Formula; Case; Theory; Remark; Result
Hf(NEtMe)4 adsorbed on α-cristobalite SiO2(101) with 4.9 Si-CH3 per nm²; molecular adsorption, coverage 0.61 nm⁻²; rev-vdW-DF2//r2SCAN+rVV10; not checked against measurements; adsorption energy (negative if bound) -0.57 eV
CF/NiSi(010), clean surface, Pnma setting (b shortest); molecular adsorption, coverage 0.89 nm⁻²; rev-vdW-DF2; "not checked against measurements; the thin slab distorts; the surface is metastable, as it has a lower form; a bond of the surface opens"; adsorption energy (negative if bound) -4.45 eV
Pt(MeCp)Me3 adsorbed on bare InP(110); molecular adsorption, coverage 0.68 nm⁻²; ωB97M-V//r2SCAN+rVV10; "the same calculation in r2SCAN+rVV10 missed its lab check; partly dissociated, with a bond stretched by over 18%"; adsorption energy (negative if bound) -1.20 eV
CH3NC(CH3)NCH2 adsorbed on Ru(10-15); -; optB88-vdW//rev-vdW-DF2; the same calculation in rev-vdW-DF2 missed its lab check; "adsorption energy (negative if bound) -3.71 eV; formation energy (against CH4(g), NH3(g) and H2(g)) 2.32 eV"
MoO2Cl2 adsorbed on Mo(110) with an Cl precoverage of 5.3 nm⁻²; periodic surface cell of 1.12 square nanometres; optB88-vdW//rev-vdW-DF2; "the same calculation in rev-vdW-DF2 missed its lab check on clean surfaces; the layer rearranges into a higher form than its reference, and a lower one may exist; an adsorbed state may be short-lived; it may split as it lands"; "adsorption energy (negative if bound) -3.63 eV; change in adsorption energy from the clean surface (positive if weaker) 1.32 eV"
N2H4 adsorbed on hydroxylated monoclinic HfO2(-111), with 2.3 terminal OH and 2.3 bridging OH per nm²; coverage 0.76 per nm², intact; HSE06-D3//r2SCAN+rVV10; not checked against measurements; adsorption energy (negative if bound) -1.71 eV
GaMe3 adsorbed on Si(110), with one H on each top Si atom; molecular adsorption, coverage 0.80 nm⁻²; RPBE-D3//r2SCAN+rVV10; not checked against measurements; adsorption energy (negative if bound) -0.38 eV
1,2,4-triazole adsorbed on hydroxylated anatase TiO2(001), with 4.7 terminal OH per nm²; molecular adsorption, coverage 0.78 nm⁻²; RPBE-D3//r2SCAN+rVV10; "not checked against measurements; the real surface's reconstruction is left out"; adsorption energy (negative if bound) -0.88 eV
HCl adsorbed on fluorinated α-Al2O3(0001), with 5.1 terminal F and 5.1 bridging F per nm²; coverage 0.73 per nm², intact; r2SCAN+rVV10; not checked against measurements; adsorption energy (negative if bound) -0.45 eV
HF/(2×1)-O/W(110) with half a monolayer of threefold-site O; molecular adsorption, coverage 0.88 nm⁻²; vdW-DF2; not checked against measurements; adsorption energy (negative if bound) -0.31 eV
SiH4 adsorbed on β-Si3N4(0001) with 6.0 NH2 and 6.0 NH per nm²; coverage 0.67 per nm², intact; CCSD(T)-corrected RPA+rSE//r2SCAN+rVV10; not checked against measurements; adsorption energy (negative if bound) -0.20 eV
CO adsorbed on Al/Ni-terminated NiAl(110) precovered with 8.5 CO per nm²; periodic surface cell of 0.94 square nanometres; rev-vdW-DF2; this method missed its lab check on clean surfaces; "adsorption energy (negative if bound) -0.35 eV; change in adsorption energy from the clean surface (positive if weaker) 0.93 eV"